| Crystal | Space group | Method | Wavenumber ν̃ of the most intense IR line [cm^-1] | Integrated intensity of the strongest infrared absorption band [km/mol] | Combined IR intensity of all vibrational modes [km/mol] | Wavenumber of the highest-lying longitudinal polar phonon [cm^-1] |
|---|---|---|---|---|---|---|
| Rb3MnF7 | P4/mbm | r2SCAN+U and HSE06 | 614 | 1037 | 2221 | 676 |
| Zn3ScGaO6 | R3m | DFT-r2SCAN | 300 | 2496 | 7234 | 676 |
| FeN2F2 | C2/m | r2SCAN+rVV10 and HSE06 | 321 | 306 | 664 | 455 |
| defect chalcopyrite CdGa2Se4 | I-4 | r2SCAN+rVV10 and r2SCAN | 237 | 482 | 1304 | 274 |
| thortveitite-type magnesium diphosphate | - | DFT-r2SCAN | 1080 | 1603 | 8278 | 1244 |
| manganese vanadium oxide Mn$_2$VO$_9$ | P2$_1$, #4 | r2SCAN+U+rVV10 and HSE06 | 740 | 3019 | 12093 | 1084 |
| MnSeO4 | Pnma | r2SCAN+U and HSE06 | 785 | 617 | 2961 | 946 |
| HfZrO$_4$ (hafnium zirconate) | P-1, #2 | DFT-r2SCAN | 311 | 1482 | 6875 | 805 |
| Na$_4$SnO$_4$ (sodium orthostannate) | P-1, #2 | DFT-r2SCAN | 600 | 425 | 2909 | 703 |
| B$_3$CaCrO$_7$ | Cmme, #67 | r2SCAN+U and HSE06 | 1208 | 2915 | 11457 | 1386 |
| BaAu2SiSe4 | I222 | r2SCAN+rVV10 and r2SCAN | 382 | 489 | 1312 | 421 |
| Sr2Bi2O5 | P21/c | DFT-r2SCAN | 194 | 1218 | 7265 | 640 |
| F$_2$GeOSn | C2/m, #12 | r2SCAN+rVV10 and r2SCAN | 584 | 968 | 2841 | 697 |
| Sr2As6O11 | P1 | DFT-r2SCAN | 560 | 1306 | 12158 | 876 |
| Sc$_2$SiO$_5$ (scandium monosilicate) | I4$_1$/amd, #141 | DFT-r2SCAN | 877 | 2675 | 8949 | 1016 |
| magnesium indium aluminum fluoride MgInAlF$_6$ | P312, #149 | DFT-r2SCAN | 457 | 752 | 2828 | 683 |
| Na$_2$Se$_2$ (disodium diselenide) | P6$_3$/mmc, #194 | r2SCAN+rVV10 and r2SCAN | 191 | 146 | 380 | 222 |
| B$_6$Mg$_4$O$_{12}$S | I-43m, #217 | DFT-r2SCAN | 875 | 13285 | 20699 | 1157 |
| In2Si2O7 | Fd-3m | DFT-r2SCAN | 489 | 4520 | 9881 | 831 |
| As$_2$Ba$_2$O$_2$Zn$_3$ | I4/mmm, #139 | DFT-r2SCAN | 241 | 2002 | 4946 | 409 |
| Ga$_4$GeS$_7$ | Pc, #7 | DFT-r2SCAN | 329 | 450 | 3746 | 415 |
| Gd2Ge2O7 | C2/m | r2SCAN and HSE06 | 714 | 1708 | 8224 | 989 |
| K2NaGaAs2 | Ibam | r2SCAN+rVV10 and r2SCAN | 181 | 470 | 1083 | 233 |
| barium cobalt fluoride Ba$_2$CoF$_6$ | I4/mmm, #139 | r2SCAN+U and HSE06 | 197 | 703 | 2051 | 513 |